{"compound": "YMo5", "space_group": "P4/mmm", "method": "TPSS", "volume [Å3/atom]": 17.3}
{"compound": "Ti4CN3", "space_group": "Pmmm", "method": "PET-OMAD-S (machine-learned potential)", "formation energy from the elements [eV/atom]": -1.74}
{"compound": "Ba6ZrSe5O3", "space_group": "Fmm2", "method": "MACE-MPA-0 (machine-learned potential)", "lowest optical phonon frequency at Γ (imaginary shown as negative) [cm⁻¹]": -74.56}
{"compound": "MgCu2GeTe4", "space_group": "I-42m", "system": "+4.5% biaxial strain in the (001) plane", "method": "PBEsol+D3(BJ)", "E_strain [meV atom⁻¹]": 17.50, "avg. in-plane stress (+ = tension) [GPa]": 2.218}